First-principles data

Compound  Symmetry  System  Functional  Result
Mg3Hg4S5Se2  R3m  -  DFT-r2SCAN  effective mass of electrons 0.10 m₀
F4 H2 In1 K1  I422, no. 97  -  mBEEF  V/N 14.8 Å^3/atom
YTaC2  R-3m  -  DFT-HSE06  calculated energy gap 0.00 eV
Cu3 In3 Pd2  P-62m, no. 189  -  DFT (LDA)  density of electronic states g(E) within roughly 0.2 eV on either side of the Fermi level 0.225 states/eV per atom
Hf1 Ni2 Si2  Fmmm, no. 69  -  MS0  density of electronic states g(E) within roughly 0.4 eV on either side of the Fermi level 0.530 states/eV per atom
Be1 Cd1 Se2  Cm, no. 8  at a pressure of 1 GPa  DFT-HSE06  calculated energy gap 2.51 eV
AgInSn2  P4/mmm  +2.25% shear strain between [100] and [001]  PET-OMat-S (machine-learned potential)  strain energy per atom 0.855 meV atom⁻¹; shear component of the stress tensor 0.482 GPa
Nb1 W3  P4/mmm, no. 123  -  DFT-r2SCAN  ρ_calc 16.34 g/cc; average nearest-neighbour interatomic distance 2.770 Å; a-axis lattice constant 4.527 Å; c-axis lattice parameter 3.195 Å; shortest W–X distance (X any atom) 2.770 Å